First-principles data

O at an interstitial site in amorphous In-Zn oxide (In:Zn = 2:1 at. ratio), at a site where it rests at charge 0 as a peroxide ion, with O bonded to In at 2.11 Å, In at 2.23 Å, and O bonded to Zn at 1.97 Å, In at 2.20 Å, Fermi level at the conduction band minimum, against ½O2 / r²SCAN (remark: a learned potential made the glass; not checked against measurements, and a related check on crystals missed; a single hole may be bound too weakly; one site in one model) / E_f (q = -1): 0.48 eV
Cl_O defect in a-In-Ga-Zn-O with a cation ratio of In:Ga:Zn = 2:1:2, at an O site originally bonded to Zn at 2.01 Å, In at 2.08 Å, In at 2.19 Å, In at 2.24 Å, Fermi level at the conduction band minimum, against ½Cl2 and ½O2 / r²SCAN (remark: a learned potential made the glass; not checked against measurements; one site in one model; the ion has left its site, so it's more like an interstitial near a neutral vacancy) / E_f (q = -1): 3.27 eV
W(CO)₄_ads on tungsten (110) / optB88-vdW//rev-vdW-DF2 (remark: the same calculation in rev-vdW-DF2 missed its lab check) / ΔE_form (ref. W(s), CH₄(g), H₂O(g), H₂(g)): 3.70 eV
(CH3)3CNH adsorbed on Mo(321) / r²SCAN+rVV10//rev-vdW-DF2 (remark: the same calculation in rev-vdW-DF2 missed its lab check) / formation energy (gas-phase references: CH₄, NH₃, H₂): 0.75 eV